Calculated properties

We ran Eliashberg theory (on r²SCAN's linear response, with PBEsol's spin-orbit correction) on Hf$_{2}$Sn (P6$_{3}$/mmc) (spin-orbit: if heavy) and found that its isotropic Migdal–Eliashberg critical temperature is 0.0 K, its anisotropic Eliashberg T$_{c}$ (r2SCAN, with any spin-orbit correction) is 0.0 K, its electron-phonon coupling constant is 0.17, its logarithmic average phonon frequency ω$_{log}$ in r2SCAN, including any spin-orbit correction is 12.0 meV, its electronic heat capacity coefficient calculated with r2SCAN, after any correction for spin-orbit interaction is 2.07 mJ/(mol K²) and its product λ⟨ω²⟩ of EPC constant and mean square phonon frequency in r2SCAN, with any SOC correction is 30 meV².